r²SCAN gives RbGe (rubidium monogermanide) in P-43n, No. 218 a magnetic moment of 0.0 μB/atom.
r2SCAN+rVV10 predicts that ThBaTe4 in C2/m, No. 12 has a magnetic moment of 0.0 μB/atom.
r2SCAN+rVV10 gives Mo4Bi2RaO16 in C2/c, No. 15 a magnetic moment of 0.0 μB/atom.
r2SCAN+rVV10 gives SnCa2Ge2 in P4/mbm, No. 127 a magnetic moment of 0.0 μB/atom.
r²SCAN gives AsTeSe2 in P1, No. 1 a magnetic moment of 0.0 μB/atom.
r2SCAN+U predicts that FeZrSbO6 in P42nm has a magnetic moment of 0.0 μB/atom.
r²SCAN gives NiYSi3 in Cmmm, No. 65 a magnetic moment of 0.0 μB/atom.
r2SCAN+rVV10 predicts that ordered Mg0.4Hg0.2Zn0.4Se in I-4m2, No. 119 has a magnetic moment of 0.0 μB/atom.
r²SCAN gives GaMgAgTe3 in Cc, No. 9 a magnetic moment of 0.0 μB/atom.
r2SCAN+rVV10 gives MgGeF6 (magnesium hexafluorogermanate) in R-3, No. 148 a magnetic moment of 0.0 μB/atom.
r2SCAN+rVV10 gives zinc-blende CuCl in F-43m a magnetic moment of 0.0 μB/atom.
r²SCAN gives Ca(N3)2 (calcium diazide) in Fddd, No. 70 a magnetic moment of 0.0 μB/atom.
r²SCAN predicts that GaFeMn in P3m1, No. 156 has a magnetic moment of 2.0 μB/atom.
r²SCAN predicts that fluorite protactinium(IV) oxide has a magnetic moment of 0.0 μB/atom.
r²SCAN predicts that GaPdEr in Pnma, No. 62 (remark: 4f moments left out) has a magnetic moment of 0.0 μB/atom.
r2SCAN+U predicts that orthorhombic trilithium hexafluorovanadate (remark: the magnetic order is undecided) has a magnetic moment of 0.2 μB/atom.